Within ωB97X-D3(BJ), gaseous LaCl2I⁺ (doublet, cation of: dichloroiodolanthanum) is found to have a maximum Hirshfeld net spin (α − β) at any one chlorine centre of 0.24 and a Hirshfeld spin density on I of 0.75.
Interstitial O in monoclinic HfO2 (P21/c) (in its lowest form at each charge) was studied in DFT-HSE06 (remark: not checked against measurements), where its ΔEf (q = -2, EF = E_VBM) at a hydrostatic volume change ΔV/V0 = -1.5% equals 71 meV, its ΔEf (q = -2, EF = E_VBM) at a hydrostatic volume change ΔV/V0 = +1.5% equals -30 meV, its change in defect formation energy at -2% biaxial strain in the (001) plane for charge state -2, with the Fermi level at the VBM equals 86 meV, its change in defect formation energy at +2% biaxial strain in the (001) plane for charge state -2, with the Fermi level at the VBM equals 24 meV, its ΔEf (q = -2, EF = E_VBM) at -1% strain under uniaxial stress along [100] equals 9 meV and its ΔEf (q = -2, EF = E_VBM) at +1% strain under uniaxial stress along [100] equals 3 meV.